Computed values

HgBe3STe3 in Amm2, No. 38
functional: GGA-PBEsol
lowest optical phonon frequency at Γ (imaginary shown as negative): 35.04 1/cm

ZrAuAl2 in P4/mmm, No. 123
functional: EAM (force field)
remark: doubtful: it relaxed to a cell whose proportions differ from the given one's by over 8%
lowest optical phonon frequency at Γ (imaginary shown as negative): 69.60 1/cm

LiAlS2 in I-42d
functional: DFT-LDA
lowest optical phonon frequency at Γ (imaginary shown as negative): 124.7 1/cm

Cu2HgSiS4 in Pc, No. 7
functional: r2SCAN meta-GGA
lowest optical phonon frequency at Γ (imaginary shown as negative): 38.44 1/cm

Ti6HfAl in P-6m2, No. 187, +1% (0001) biaxial strain
functional: r2SCAN meta-GGA
lowest optical phonon frequency at Γ (imaginary shown as negative): 92.28 1/cm

TiNbWAl in P4mm, No. 99, external pressure of 7.5 GPa
functional: r2SCAN meta-GGA
lowest optical phonon frequency at Γ (imaginary shown as negative): 163.7 1/cm

CaMg5As4 in P-3m1, No. 164, -3% (10-10) biaxial strain
functional: HSE12
lowest optical phonon frequency at Γ (imaginary shown as negative): 68.64 1/cm

GdPdZn2Al in Imm2
functional: HSE06 hybrid DFT
lowest optical phonon frequency at Γ (imaginary shown as negative): 81.03 1/cm

Ca2NiPdIn4 in Amm2, No. 38
functional: MACE-MPA-0 (machine-learned potential)
lowest optical phonon frequency at Γ (imaginary shown as negative): 62.90 1/cm

AlBiSe in P21/m, -1.2% uniaxial strain along [010]
functional: DFT-LDA
lowest optical phonon frequency at Γ (imaginary shown as negative): 48.11 1/cm

chalcopyrite MgSiAs2, +1.5% (001) biaxial strain
functional: DFT-LDA
lowest optical phonon frequency at Γ (imaginary shown as negative): 74.81 1/cm

Ti3MoN2 in Imma, No. 74
functional: r2SCAN meta-GGA
lowest optical phonon frequency at Γ (imaginary shown as negative): -35.21 1/cm

RbTcF6 in Fm-3m, No. 225, +1% (110) biaxial strain
functional: WC
lowest optical phonon frequency at Γ (imaginary shown as negative): -33.66 1/cm

KAlS2 in P-4m2
functional: PET-OMAD-S (machine-learned potential)
lowest optical phonon frequency at Γ (imaginary shown as negative): 70.76 1/cm

Cs2NaCdF6 in Fm-3m, No. 225, +2.4% (001) biaxial strain
functional: r2SCAN meta-GGA
lowest optical phonon frequency at Γ (imaginary shown as negative): 67.23 1/cm

HfSn2S6 in R-3, No. 148, external pressure of 1 GPa
functional: PET-OMAD-S+D3(BJ) (machine-learned potential)
lowest optical phonon frequency at Γ (imaginary shown as negative): 53.99 1/cm

MgCdHg3S5 in R3m, No. 160
functional: PET-MAD-S 1.6 (machine-learned potential)
lowest optical phonon frequency at Γ (imaginary shown as negative): 18.65 1/cm

K3H2F in Immm, at 1.5 GPa
functional: HSE06 hybrid DFT
lowest optical phonon frequency at Γ (imaginary shown as negative): 102.6 1/cm

Ta7Pt in I4/mmm, No. 139, uniaxial [100] strain of -1%
functional: r2SCAN meta-GGA
lowest optical phonon frequency at Γ (imaginary shown as negative): 100.5 1/cm

dhcp Pd, uniaxial [11-20] strain of +0.8%
functional: HSE06 hybrid DFT
lowest optical phonon frequency at Γ (imaginary shown as negative): 31.14 1/cm

CdPtSn2O6 in Cmmm, No. 65, ε = +1.5% along [001], all other strain components zero
functional: r2SCAN meta-GGA
lowest optical phonon frequency at Γ (imaginary shown as negative): 61.27 1/cm

RbPbIrH6 in F-43m
functional: r2SCAN meta-GGA
lowest optical phonon frequency at Γ (imaginary shown as negative): 30.89 1/cm

InSbTe3 in R3m, No. 160, +3% [1-100]/[0001] shear strain
functional: rVV10
lowest optical phonon frequency at Γ (imaginary shown as negative): 33.18 1/cm

Ca3Al in P-6m2, No. 187
functional: MACE-MPA-0 (machine-learned potential)
lowest optical phonon frequency at Γ (imaginary shown as negative): 48.35 1/cm

Mg2Cd3S3Se2 in R3m, No. 160
functional: r2SCAN meta-GGA
lowest optical phonon frequency at Γ (imaginary shown as negative): 26.94 1/cm
average high-frequency dielectric constant: 5.080
directionally averaged long-wavelength refractive index: 2.254

Cs2KZrOH5 in I4mm, No. 107, ε = +1% along [100], all other strain components zero
functional: r2SCAN meta-GGA
lowest optical phonon frequency at Γ (imaginary shown as negative): 54.08 1/cm
average high-frequency dielectric constant: 2.979
directionally averaged long-wavelength refractive index: 1.726

Sn3Si in Pmma
functional: DFT-LDA
lowest optical phonon frequency at Γ (imaginary shown as negative): 40.71 1/cm

NiCu3 in Pm-3m
functional: HSE06 hybrid DFT
lowest optical phonon frequency at Γ (imaginary shown as negative): 169.6 1/cm

LiSrZnF6 in P312, No. 149, +1.5% equibiaxial strain in (0001), other strain components zero
functional: WC
lowest optical phonon frequency at Γ (imaginary shown as negative): 74.09 1/cm

hcp Ir, +1.2% (11-20) biaxial strain
functional: r2SCAN meta-GGA
lowest optical phonon frequency at Γ (imaginary shown as negative): 116.9 1/cm

rutile SnO2 in P42/mnm, -1% uniaxial strain along [001]
functional: r2SCAN meta-GGA
lowest optical phonon frequency at Γ (imaginary shown as negative): 115.8 1/cm

Cs6Te2SeS in P3, on the lattice of Fr6Te2SeS
functional: GGA-PBEsol
lowest optical phonon frequency at Γ (imaginary shown as negative): 38.18 1/cm
average high-frequency dielectric constant: 4.057
directionally averaged long-wavelength refractive index: 2.014
birefringence Δn (n_e − n_o): 0.039